DFT results

Calculations on the reaction CH3NH* → CH3N* + H* on Pt(111) with r2SCAN+rVV10//rev-vdW-DF2 (remark: the same calculation in rev-vdW-DF2 missed its lab check) yield a forward activation barrier from the adsorbed reactant of 1.06 eV.